| compound | system | functional | remark | segregation energy from a substitutional site in bulk MoSi2 (negative if bound) [eV] |
|---|---|---|---|---|
| Mo-site S at the symmetric tilt grain boundary with (103) boundary plane and [010] tilt axis in C11b MoSi2 | Mo-site substitution at the loosest site, GB area per solute 0.99 nm² | r2SCAN | not checked against measurements | -1.17 |